[r2SCAN] Mg3Al2S6 (R3): CBM effective mass = 0.32 mₑ
[WC] Ti2Ag (I4/mmm): density of electronic states g(E) within roughly 0.2 eV on either side of the Fermi level = 0.731 states/eV per atom, avg. Fermi velocity vF = 3.205 10⁵ m/s
[PBEsol] TiSiC2 (P63mc), at the lattice parameters of HfSiC2 (remark: without LO-TO splitting): ω_max(Γ) = 683 cm^-1
[PBEsol+DMFT] NaFeAlH6 (P312): calculated VBM–CBM gap = 1.2 eV